{"formula": "ZrVGe", "sg": "P4/nmm", "case": "(111) face", "xc": "r2SCAN", "surface energy σ [J/m2]": 2.0}
{"formula": "AlVO₃", "sg": "R3̄", "case": "(100) face", "xc": "r2SCAN+U+rVV10", "surface energy σ [J/m2]": 1.8}
{"formula": "TeSO₄", "sg": "Cc", "case": "(010) face", "xc": "r2SCAN", "surface energy σ [J/m2]": 0.4}
{"formula": "ZrGe₂O₆", "sg": "P3̄1m", "case": "(101̄2) face", "xc": "r2SCAN+rVV10", "surface energy σ [J/m2]": 1.6}
{"formula": "AgBS2", "sg": "I-42d", "case": "(102) surface", "xc": "r2SCAN", "surface energy σ [J/m2]": 0.3}
{"formula": "Li₇NbO₆", "sg": "R3", "case": "(0001) face", "xc": "r2SCAN", "surface energy σ [J/m2]": 0.6}
{"formula": "Al₄GeO₈", "sg": "C2/m", "case": "(201̄) face", "xc": "r2SCAN", "surface energy σ [J/m2]": 1.1}
{"formula": "CuCdAlTe₃", "sg": "C222₁", "case": "(110) face", "xc": "r2SCAN+rVV10", "surface energy σ [J/m2]": 0.5}
{"formula": "In₇VSe₂₀", "sg": "P1", "case": "(010) face", "xc": "r2SCAN+rVV10", "surface energy σ [J/m2]": 0.2}
{"formula": "NaCl-type GaTe", "case": "(111) face", "xc": "r2SCAN+rVV10", "surface energy σ [J/m2]": 0.4}
{"formula": "BaMn2V2O8", "sg": "I41/acd", "case": "(100) surface", "xc": "r2SCAN+U", "remark": "may be polar", "surface energy σ [J/m2]": 0.9}
{"formula": "FeB-type YNi", "sg": "Pnma", "case": "(211) surface, no spin", "xc": "r2SCAN", "surface energy σ [J/m2]": 1.3}